Simulation summary

[TASK on r2SCAN geometries] InGaZnO4 (R3m) containing 1.4×10²¹ cm⁻³ of Ce_Zn defects (11.1% of Zn sites), layered Ga/Zn ordering, periodically repeated neutral impurities, r2SCAN lattice of the pure host crystal, spin-orbit coupling not included (remark: not checked against measurements): mean energy of the minority-spin Ce f level in the conduction band (above the valence band edge) = 5.76 eV, bottom of the minority-spin Ce f level in the conduction band (above the valence band edge) = 5.25 eV, top of the minority-spin Ce f level in the conduction band (above the valence band edge) = 6.66 eV, filling of the minority-spin Ce f level in the conduction band = 0.0 %, share on Ce of the minority-spin Ce f level in the conduction band = 84 %